Calculated properties

Formula, Functional, Height of Si above the clean surface's top atoms [Å], Displacement of Si from the lattice site [Å], Distance from Si to the nearest Ni [Å], Bader charge of Si [e], Change in the slab's magnetic moment [μB], Largest displacement of a host atom [Å]
substitutional Si at a lattice site 1.7 Å below the ferromagnetic Ni(100) surface, rev-vdW-DF2, -1.70, 0.01, 2.41, 0.55, -3.0, 0.02